Calculated properties

Within MACE-MPA-0 (machine-learned potential), NiSnBiSb (space group Pm) (1 + 1 superlattice) is found to have an E_form of 0.1 eV per atom.